Compound & Space group & System & Method & Remark & Result \\
\hline
the gas-phase reaction SeMe(NHtBu) → SeMe + NHtBu & - & - & a collision-limit estimate on ωB97M(2)//PBE0-D3(BJ) & not checked against measurements & log10 of the upper limit to the high-pressure-limit rate constant (s⁻¹) at 200 °C -6.8; log10 of the upper limit to the high-pressure-limit rate constant (s⁻¹) at 300 °C -2.3; log10 of the upper limit to the high-pressure-limit rate constant (s⁻¹) at 400 °C 0.9 \\
bilayer of WSSe (S-W-Se from the bottom) on MoSSe (Se-Mo-S from the bottom) in AbA CaC stacking & - & sites lettered from the bottom, anions in capitals, strained to a common lattice & DFT (LDA) & not checked against measurements & total energy minus that of the AbA BcB stacking sequence -1.98 meV per unit cell; interlayer distance between facing atomic planes 2.862 Å; ΔV (top vacuum − bottom vacuum) 124.9 mV; wavenumber of the rigid-layer shear mode 21.2 1/cm; layer-breathing phonon frequency with the layers treated as rigid 32.0 1/cm \\
amorphous indium-zinc oxide (1:3 In:Zn) & - & O atom (neighbours Zn at 1.94 Å (which has 4 O), Zn at 1.97 Å (4 O), Zn at 2.00 Å (4 O), In at 2.21 Å (4 O); 2.72 Å from the defect) at an O vacancy (charge +1; the missing O was bonded to 2 In and 2 Zn; nearest metals In at 1.8 Å, Zn at 2.3 Å, In at 2.6 Å, Zn at 3.2 Å and Zn at 3.3 Å) & DFT-r2SCAN & not checked against measurements; a learned potential made the glass; it may ionize in a larger cell; this form is never the stable one in HSE06 & Fermi contact coupling A_iso of ¹⁷O -58.8 MHz; smallest-magnitude principal value of the ¹⁷O hyperfine tensor -47.8 MHz; ¹⁷O HFC tensor principal value of intermediate magnitude -48.1 MHz; principal value of A(¹⁷O) with the largest magnitude -80.5 MHz \\
the reaction Sc(Cp)* + H* → Sc* + CpH* on Sc/Si-terminated ScSi(010) (axes c < a < b) & - & - & rev-vdW-DF2 & the saddle is only one stage's, and another may be higher; DFT didn't follow the whole path & breaking Sc-C bond distance at the TS 2.96 Å; transition-state C–H distance for the bond being formed 1.17 Å; imaginary frequency of the transition state (magnitude, rigid slab) 42 1/cm; transition-state net Bader charge of the adsorbate -0.65 e; zero-point vibrational energy correction to the forward reaction barrier 0.04 eV \\
elementary step CH2CH* → CH2C* + H* at the Al/Sc-terminated (111) surface of Al3Sc & - & - & optB88-vdW//rev-vdW-DF2 & the same calculation in rev-vdW-DF2 missed its lab check & activation energy from the adsorbed reactant 1.03 eV \\
4H-SiC & P63mc & Cl on C's site next to Si on C's site, 4H polytype, charge +1, Cs symmetry & HSE06 at r2SCAN's lattice & the structure may be metastable in r2SCAN & average Si–Si bond length over 4 bonds to the defect Si 2.145 Å \\
third transition state in the aqueous cleavage of the Si-Si bond of Si(OH)-Si under the dimer of a nine-atom cage cut from Si(100) and capped with H (a cluster model of silicon) by HF2⁻ & - & 3 further explicit waters, etchant at 1 mol/L, associative path; at this point: 3 H transfers & B3LYP-D4/C-PCM & - & d(Si–Si) for the bond to the leaving group 3.916 Å; unsigned wavenumber of the imaginary mode 989 1/cm \\
H interstitial defect in amorphous In2O3 & - & 180-atom sample no. 6 & DFT-r2SCAN & a learned potential made the glass; not checked against measurements; the RPA puts such levels lower in energy; the trap may ionise in a larger cell & CTL (+1/-1) depth from the CBM, most stable site at each charge -1.33 eV \\